First-principles data

ordered Cs0.5Rb1.5O [R-3m]
functional: r2SCAN
formation energy per atom: -1.0 eV per atom

HgK2As2 [Pbcn]
functional: r2SCAN
formation energy per atom: -0.4 eV per atom